Calculations on Ca3LaCd4Si4 (space group C2/m, #12) with MACE-MPA-0 (machine-learned potential) (remark: doubtful: it relaxed to a cell whose proportions differ from the given one's by over 8%) yield an atomic volume of 23.4 A^3/atom.